compound	symmetry	theory	calculated DD-RSH-CAM E$_{g}$(min. direct) − E$_{g}$(fundamental) [eV]
TeO$_{3}$	R$\bar{3}$c	DD-RSH-CAM with spin-orbit coupling	0.02